First-principles data

- pair of neutral B and Sb atoms in vacuum, lowest-lying state found, measured from the free-atom dissociation limit: scalar-relativistic CCSD(T) (remark: not checked against measurements) interaction energy (0.125 Å apart) 11576.4 eV, interaction energy (0.15 Å apart) 8440.9 eV, interaction energy (0.2 Å apart) 4967.4 eV, interaction energy (0.25 Å apart) 3119.2 eV, interaction energy (0.3 Å apart) 2051.0 eV, interaction energy (0.35 Å apart) 1413.4 eV
- pair of neutral He and Pt atoms in vacuum, lowest-lying state found, measured from the free-atom dissociation limit: scalar-relativistic LDA (remark: not checked against measurements) interaction energy (0.35 Å apart) 700.4 eV, interaction energy (0.4 Å apart) 492.3 eV, interaction energy (0.45 Å apart) 351.9 eV, interaction energy (0.5 Å apart) 255.3 eV
- pair of neutral Mg and Br atoms in vacuum, lowest-lying state found, measured from the free-atom dissociation limit: scalar-relativistic r2SCAN (remark: not checked against measurements) interaction energy (1.2 Å apart) 35.76 eV, interaction energy (1.3 Å apart) 24.23 eV, interaction energy (1.4 Å apart) 15.79 eV, interaction energy (1.5 Å apart) 9.647 eV, interaction energy (1.6 Å apart) 5.267 eV, interaction energy (1.8 Å apart) 0.124 eV
- an isolated pair of neutral Li and As atoms, lowest electronic state found, relative to the separate atoms: scalar-relativistic PBE0 (remark: not checked against measurements) interaction energy (0.8 Å apart) 49.83 eV, interaction energy (0.9 Å apart) 31.97 eV, interaction energy (1 Å apart) 21.32 eV, interaction energy (1.1 Å apart) 14.65 eV, interaction energy (1.2 Å apart) 10.27 eV, interaction energy (1.3 Å apart) 7.276 eV
- Mg + Mg system (two neutral atoms in free space), lowest-lying state found, measured from the free-atom dissociation limit: scalar-relativistic CCSD(T) (remark: not checked against measurements) interaction energy (1.4 Å apart) 12.57 eV, interaction energy (1.5 Å apart) 10.07 eV, interaction energy (1.6 Å apart) 8.145 eV, interaction energy (1.8 Å apart) 5.388 eV, interaction energy (2 Å apart) 3.360 eV, interaction energy (2.2 Å apart) 1.990 eV
- pair of neutral Al and Ba atoms in vacuum, lowest-lying state found, measured from the free-atom dissociation limit: scalar-relativistic LDA (remark: not checked against measurements) interaction energy (0.6 Å apart) 781.9 eV, interaction energy (0.7 Å apart) 474.7 eV, interaction energy (0.8 Å apart) 297.0 eV, interaction energy (0.9 Å apart) 195.9 eV, interaction energy (1 Å apart) 135.9 eV, interaction energy (1.1 Å apart) 97.47 eV
- pair of neutral K and Ge atoms in vacuum, lowest-lying state found, measured from the free-atom dissociation limit: scalar-relativistic PBE0 (remark: not checked against measurements) interaction energy (1.1 Å apart) 70.48 eV, interaction energy (1.2 Å apart) 47.27 eV, interaction energy (1.3 Å apart) 31.86 eV, interaction energy (1.4 Å apart) 21.68 eV, interaction energy (1.5 Å apart) 14.91 eV, interaction energy (1.6 Å apart) 10.37 eV
- pair of neutral N and Pb atoms in vacuum, lowest-lying state found, measured from the free-atom dissociation limit: scalar-relativistic ωB97M-V (remark: not checked against measurements) interaction energy (0.5 Å apart) 926.0 eV, interaction energy (0.6 Å apart) 519.2 eV, interaction energy (0.7 Å apart) 302.8 eV
- pair of neutral In and Sb atoms in vacuum, lowest-lying state found, measured from the free-atom dissociation limit: scalar-relativistic LDA (remark: not checked against measurements) interaction energy (0.35 Å apart) 9250.5 eV, interaction energy (0.4 Å apart) 6433.6 eV, interaction energy (0.45 Å apart) 4674.4 eV, interaction energy (0.5 Å apart) 3475.2 eV, interaction energy (0.6 Å apart) 1970.9 eV, interaction energy (0.7 Å apart) 1142.5 eV
- pair of neutral Cl and Ca atoms in vacuum, lowest-lying state found, measured from the free-atom dissociation limit: scalar-relativistic r2SCAN (remark: not checked against measurements) interaction energy (1 Å apart) 83.78 eV, interaction energy (1.1 Å apart) 55.72 eV, interaction energy (1.2 Å apart) 38.48 eV, interaction energy (1.3 Å apart) 26.69 eV, interaction energy (1.4 Å apart) 17.43 eV, interaction energy (1.5 Å apart) 10.72 eV
- pair of neutral In and Ir atoms in vacuum, lowest-lying state found, measured from the free-atom dissociation limit: scalar-relativistic LDA (remark: not checked against measurements; lacks spin-orbit coupling, which matters here) interaction energy (1.1 Å apart) 183.0 eV, interaction energy (1.2 Å apart) 116.9 eV, interaction energy (1.3 Å apart) 74.32 eV, interaction energy (1.4 Å apart) 46.79 eV, interaction energy (1.5 Å apart) 28.91 eV, interaction energy (1.6 Å apart) 17.25 eV
- pair of neutral Ge and Re atoms in vacuum, lowest-lying state found, measured from the free-atom dissociation limit: scalar-relativistic PBE0 (remark: not checked against measurements) interaction energy (0.35 Å apart) 8283.5 eV, interaction energy (0.4 Å apart) 5624.3 eV, interaction energy (0.45 Å apart) 3954.3 eV, interaction energy (0.5 Å apart) 2842.7 eV, interaction energy (0.6 Å apart) 1493.2 eV, interaction energy (0.7 Å apart) 817.5 eV
- an isolated pair of neutral Te and Ta atoms, lowest electronic state found, relative to the separate atoms: scalar-relativistic MP2 (remark: not checked against measurements; lacks spin-orbit coupling, which matters here) interaction energy (1.1 Å apart) 190.6 eV, interaction energy (1.2 Å apart) 125.4 eV, interaction energy (1.3 Å apart) 82.56 eV, interaction energy (1.4 Å apart) 54.85 eV, interaction energy (1.5 Å apart) 35.38 eV, interaction energy (1.6 Å apart) 22.17 eV
- pair of neutral Li and Mg atoms in vacuum, lowest-lying state found, measured from the free-atom dissociation limit: scalar-relativistic PBE0 (remark: not checked against measurements) interaction energy (1.2 Å apart) 8.850 eV, interaction energy (1.3 Å apart) 6.915 eV, interaction energy (1.4 Å apart) 5.467 eV, interaction energy (1.5 Å apart) 4.333 eV, interaction energy (1.6 Å apart) 3.422 eV, interaction energy (1.8 Å apart) 2.097 eV
- pair of neutral Mg and Sr atoms in vacuum, lowest-lying state found, measured from the free-atom dissociation limit: scalar-relativistic CCSD(T) (remark: not checked against measurements; less sure, as one determinant describes the pair poorly) interaction energy (2 Å apart) 6.028 eV
- pair of neutral Mo and La atoms in vacuum, lowest-lying state found, measured from the free-atom dissociation limit: scalar-relativistic Hartree-Fock (remark: not checked against measurements) interaction energy (0.35 Å apart) 8863.6 eV, interaction energy (0.4 Å apart) 6110.2 eV, interaction energy (0.45 Å apart) 4402.7 eV, interaction energy (0.5 Å apart) 3263.0 eV, interaction energy (0.6 Å apart) 1857.0 eV, interaction energy (0.7 Å apart) 1076.5 eV
- pair of neutral Au and Bi atoms in vacuum, lowest-lying state found, measured from the free-atom dissociation limit: scalar-relativistic PBE0 (remark: not checked against measurements; lacks spin-orbit coupling, which matters here) interaction energy (2 Å apart) 2.488 eV, interaction energy (2.2 Å apart) -0.741 eV, interaction energy (2.4 Å apart) -1.891 eV
- pair of neutral Mg and Sb atoms in vacuum, lowest-lying state found, measured from the free-atom dissociation limit: scalar-relativistic PBE0 (remark: not checked against measurements) interaction energy (0.6 Å apart) 678.4 eV, interaction energy (0.7 Å apart) 423.0 eV, interaction energy (0.8 Å apart) 267.1 eV, interaction energy (0.9 Å apart) 166.6 eV, interaction energy (1 Å apart) 105.7 eV, interaction energy (1.1 Å apart) 69.03 eV
- pair of neutral Cu and I atoms in vacuum, lowest-lying state found, measured from the free-atom dissociation limit: scalar-relativistic PBE0 (remark: not checked against measurements) interaction energy (0.3 Å apart) 9351.4 eV, interaction energy (0.35 Å apart) 6281.9 eV, interaction energy (0.4 Å apart) 4417.4 eV, interaction energy (0.45 Å apart) 3136.4 eV, interaction energy (0.5 Å apart) 2233.6 eV, interaction energy (0.6 Å apart) 1216.3 eV
- an isolated pair of neutral P and Ti atoms, lowest electronic state found, relative to the separate atoms: scalar-relativistic MP2 (remark: not checked against measurements; less sure, as one determinant describes the pair poorly) interaction energy (1.6 Å apart) 2.301 eV, interaction energy (2 Å apart) -1.175 eV
- pair of neutral V and Kr atoms in vacuum, lowest-lying state found, measured from the free-atom dissociation limit: scalar-relativistic ωB97M-V (remark: not checked against measurements) interaction energy (2 Å apart) 2.483 eV, interaction energy (2.2 Å apart) 1.124 eV, interaction energy (2.4 Å apart) 0.556 eV, interaction energy (2.6 Å apart) 0.324 eV, interaction energy (2.8 Å apart) 0.219 eV, interaction energy (3 Å apart) 0.155 eV
- pair of neutral Zn and Y atoms in vacuum, lowest-lying state found, measured from the free-atom dissociation limit: scalar-relativistic LDA (remark: not checked against measurements) interaction energy (2 Å apart) 1.990 eV, interaction energy (2.2 Å apart) 0.565 eV, interaction energy (2.4 Å apart) -0.062 eV, interaction energy (2.6 Å apart) -0.375 eV, interaction energy (2.8 Å apart) -0.534 eV
- an isolated pair of neutral Ti and Sn atoms, lowest electronic state found, relative to the separate atoms: scalar-relativistic r2SCAN (remark: not checked against measurements; r2SCAN's free Ti atom has a configuration that isn't the lowest in CCSD(T)) interaction energy (1.6 Å apart) 13.24 eV, interaction energy (1.8 Å apart) 5.125 eV, interaction energy (2 Å apart) 1.241 eV, interaction energy (2.2 Å apart) -0.691 eV, interaction energy (2.4 Å apart) -1.608 eV
- pair of neutral Li and Be atoms in vacuum, lowest-lying state found, measured from the free-atom dissociation limit: scalar-relativistic CCSD(T) (remark: not checked against measurements) interaction energy (0.25 Å apart) 262.4 eV, interaction energy (0.3 Å apart) 186.4 eV, interaction energy (0.35 Å apart) 135.2 eV, interaction energy (0.4 Å apart) 99.51 eV, interaction energy (0.45 Å apart) 74.33 eV, interaction energy (0.5 Å apart) 56.39 eV
- an isolated pair of neutral Te and Re atoms, lowest electronic state found, relative to the separate atoms: scalar-relativistic r2SCAN (remark: not checked against measurements) interaction energy (0.9 Å apart) 481.7 eV, interaction energy (1 Å apart) 307.0 eV
- pair of neutral H and Au atoms in vacuum, lowest-lying state found, measured from the free-atom dissociation limit: scalar-relativistic PBE0 (remark: not checked against measurements) interaction energy (0.7 Å apart) 39.15 eV, interaction energy (0.8 Å apart) 21.15 eV, interaction energy (0.9 Å apart) 10.76 eV, interaction energy (1 Å apart) 4.631 eV, interaction energy (1.1 Å apart) 1.006 eV, interaction energy (1.2 Å apart) -1.096 eV
- pair of neutral Li and Si atoms in vacuum, lowest-lying state found, measured from the free-atom dissociation limit: scalar-relativistic ωB97M-V (remark: not checked against measurements) interaction energy (0.25 Å apart) 697.2 eV, interaction energy (0.3 Å apart) 500.2 eV, interaction energy (0.35 Å apart) 370.6 eV, interaction energy (0.4 Å apart) 276.4 eV, interaction energy (0.45 Å apart) 207.0 eV, interaction energy (0.5 Å apart) 155.9 eV
- pair of neutral Ga and Kr atoms in vacuum, lowest-lying state found, measured from the free-atom dissociation limit: scalar-relativistic Hartree-Fock (remark: not checked against measurements) interaction energy (3.25 Å apart) 0.141 eV
- an isolated pair of neutral Be and Pt atoms, lowest electronic state found, relative to the separate atoms: scalar-relativistic r2SCAN (remark: not checked against measurements; lacks spin-orbit coupling, which matters here) interaction energy (0.7 Å apart) 165.1 eV, interaction energy (0.8 Å apart) 99.07 eV, interaction energy (0.9 Å apart) 59.89 eV, interaction energy (1 Å apart) 35.35 eV, interaction energy (1.1 Å apart) 20.13 eV, interaction energy (1.2 Å apart) 10.68 eV
- pair of neutral Al and P atoms in vacuum, lowest-lying state found, measured from the free-atom dissociation limit: scalar-relativistic LDA (remark: not checked against measurements) interaction energy (1.5 Å apart) 4.228 eV, interaction energy (1.6 Å apart) 1.361 eV, interaction energy (1.8 Å apart) -1.647 eV, interaction energy (2 Å apart) -2.708 eV
- pair of neutral B and Ag atoms in vacuum, lowest-lying state found, measured from the free-atom dissociation limit: scalar-relativistic PBE0 (remark: not checked against measurements) interaction energy (0.125 Å apart) 10713.6 eV, interaction energy (0.15 Å apart) 7779.6 eV, interaction energy (0.2 Å apart) 4605.1 eV, interaction energy (0.25 Å apart) 2923.9 eV, interaction energy (0.3 Å apart) 1921.7 eV, interaction energy (0.35 Å apart) 1307.9 eV
- pair of neutral O and Se atoms in vacuum, lowest-lying state found, measured from the free-atom dissociation limit: scalar-relativistic ωB97M-V (remark: not checked against measurements) interaction energy (0.15 Å apart) 9132.6 eV, interaction energy (0.2 Å apart) 5241.6 eV, interaction energy (0.25 Å apart) 3359.5 eV, interaction energy (0.3 Å apart) 2248.5 eV, interaction energy (0.35 Å apart) 1526.6 eV, interaction energy (0.4 Å apart) 1065.4 eV